With PBEsol on HSE06 geometries, we obtain for a Zr–O defect pair (Zr_Al–O_N) in wurtzite AlN in No. 186 (charge -1, spin 1/2, about Cs symmetry, nucleus: Al with 4 N at 1.87 to 1.89 Å, 2.95 Å from the atom with the most spin, mean of 2 alike) a net spin on the atom (in its Voronoi cell) of 0.032 electrons. With r2SCAN on HSE06 geometries, we obtain for a Ti–N defect pair (Ti_Hf–N_O) in ordered Hf0.5Zr0.5O2 in No. 7 (polar orthorhombic phase, Hf and Zr in alternate (001) planes, charge 0, spin 1/2, on the O site with 2 Hf and 1 Zr at a mean 2.11 Å, about C1 symmetry, nucleus: Ti with 1 N at 1.94 Å and 6 O at 2.02 to 2.32 Å, part of the defect, 1.94 Å from the atom with the most spin) (remark: this charge is never the stable one) a net spin on the atom (in its Voronoi cell) of -0.020 electrons. Calculations on B on Si's site next to Ti on Hf's site in HfSiO4 in I41/amd (charge 0, spin 1/2, about Cs symmetry, nucleus: Hf with 8 O at 2.09 to 2.31 Å, 2.31 Å from the atom with the most spin) with r2SCAN on HSE06 geometries (remark: a lower, rearranged state exists) yield a net spin on the atom (in its Voronoi cell) of -0.010 electrons. With HSE06, we obtain for Si on Y's site in cubic Y2O3 in Ia-3 (charge 0, spin 1/2, on the Y site with 6 O at a mean 2.28 Å, about C1 symmetry, nucleus: Y with 6 O at 2.22 to 2.75 Å, 3.9 Å from the atom with the most spin) (remark: this charge is never the stable one) a net spin on the atom (in its Voronoi cell) of 0.215 electrons, a net s spin on the atom (in its PAW sphere) of 0.015 electrons, a net p spin on the atom (in its PAW sphere) of 0.040 electrons, a net d spin on the atom (in its PAW sphere) of 0.088 electrons and a net f spin on the atom (in its PAW sphere) of 0.003 electrons.